Calculated properties

- two-dimensional α-type In2Se3 monolayer, relaxed from a polar start, fourfold metal below and sixfold above: PBEsol in Quantum ESPRESSO on VASP's geometries (remark: not checked against measurements; another form is lower than the polar one) out-of-plane 2D polarization (positive upward) -10.82 pC/m